GdY₃S₆ (P2₁/m, no. 11) / r²SCAN shifted to the HSE06 gap / refractive index at 589 nm (at 5° from a) 2.64 / refractive index at 589 nm (along b) 2.67 / refractive index at 589 nm (nearly perpendicular to the ab plane) 2.68
LaCr2Al20 (Fd-3m) / r²SCAN / calculated band gap 0.00 eV
C₃₀H₂₂N₂S₆ (P1̄, no. 2) / r²SCAN+rVV10 / electrons per atom (filled shells, C 2p) 2.7 / band centre from the valence band top (filled shells, C 2p) -5.59 eV / electrons per atom (filled shells, H 1s) 0.7 / band centre from the valence band top (filled shells, H 1s) -6.07 eV / electrons per atom (filled shells, N 2p) 2.9 / band centre from the valence band top (filled shells, N 2p) -6.96 eV
MgTiSiO₅ (Cc, no. 9) / r²SCAN / electrons per atom (filled shells, Ti 3d) 1.9 / band centre from the valence band top (filled shells, Ti 3d) -3.20 eV / electrons per atom (filled shells, Si 3p) 0.9 / band centre from the valence band top (filled shells, Si 3p) -4.09 eV / electrons per atom (filled shells, O 2p) 5.1 / band centre from the valence band top (filled shells, O 2p) -2.40 eV
CaMnO₂ (Pmmn, no. 59) / r²SCAN+U / volume 12.3 Å³ per atom
Ba₂Zn₂Al₃ (C2/m, no. 12) / r²SCAN / nearest neighbours (Zn–Al) 2.58 Å / nearest neighbours (Al–Al) 2.62 Å / nearest neighbours (Ba–Zn) 3.46 Å
Fr2NpO2Br4 (P21/c) / r²SCAN+rVV10 / nearest neighbours (Np–O) 1.76 Å / nearest neighbours (Np–Br) 2.80 Å / nearest neighbours (Fr–O) 3.29 Å
La2CoGaO6 (R-3) / r²SCAN+U / electron mass (in the ab plane) 1.1 m_e / electron mass (along c) 1.1 m_e